{"formula": "Ti3N", "sg": "P6322", "xc": "r²SCAN", "formation energy from the elements [eV atom⁻¹]": -1.07}